1. bare (010) surface of NiSi (space group Pnma, b < a and b < c), Cl atom (in Cl3MoO; bonded to Mo) of reacted MoOCl4 (split into Cl3MoO (on Ni and Si) and Cl (on Si)), coverage 0.89 per nm²: RPBE ΔSCF on r²SCAN+rVV10 geometries (remark: not checked against measurements; the thin slab distorts; the surface is metastable, as it has a lower form; other products may be lower) core-level Cl 2p3/2 binding-energy shift (relative to Cl bonded to Mo in gaseous MoOCl4, after adding the adsorbate-free surface's work function) -3.09 eV
2. gas-phase dissociative ionization e⁻ + Co(CO)(NO)(NCMe) → Co(NO)(NCMe)⁺ (rearranged) + CO + 2 e⁻, NCMe: acetonitrile: ωB97M-V//ωB97X-D3(BJ) (remark: not checked against measurements; far from the other functionals; spin-contaminated; a ground state's spin is unsure) thermochemical threshold energy at 0 K 6.99 eV
3. W_3 cluster on the bare TiN(111) surface with Ti as the outermost layer, lowest flat-lying form: PBEsol (remark: includes a change of the slab's own moment; the slab's magnetism may be an artefact) shortest W-W distance within the cluster 2.46 Å, shortest distance to a surface Ti atom 2.52 Å, net Bader charge on the cluster -1.70 e, net Hirshfeld spin moment on the cluster 0.0 μB, adhesion energy against the free cluster frozen in this shape (positive if bound) 12.09 eV
4. Rh4 cluster on Rh(111), lowest form found, unreacted with the surface: r²SCAN+rVV10 (remark: this method missed its lab check; the slab's magnetism may be an artefact; its magnetic state differs between methods) binding energy per atom against isolated adatoms (positive if bound) 0.67 eV, energy to detach one atom as an isolated adatom 0.93 eV, energy per atom relative to the bulk metal 0.95 eV, binding energy per atom against free atoms (positive if bound) 4.83 eV, energy to split into adsorbed clusters of 2 and 2 atoms 1.37 eV